DFT results

crystal; symmetry; method; result
tetragonal TiNbRu4Al2; P4/mmm; PET-OMAD-S (machine-learned potential); lowest zone-center optical phonon frequency (negative if imaginary) 154.5 cm⁻¹
HfNbN2; P4/mmm; rSCAN; calculated E_gap 0.00 eV